Simulation summary

Substitutional Mo on the Ga site in gallium(III) nitride (GaN) (charge +1, spin 1, about C3v symmetry, nucleus: Ga with 4 N at 1.94 to 1.98 Å, 3.27 Å from the atom with the most spin, mean of 3 alike) was studied in DFT-HSE06, where its ⁶⁹Ga quadrupole coupling constant equals 10.6 MHz, its asymmetry parameter of the electric-field-gradient (EFG) tensor equals 0.04, its spin-up minus spin-down electron count in the atom's Voronoi cell equals 0.011 electrons, its l = 0 projected spin population in the atom's PAW sphere equals 0.003 electrons, its site-projected net spin of p character (PAW sphere) equals 0.006 electrons and its d-orbital spin population in the atom's PAW sphere equals 0.002 electrons.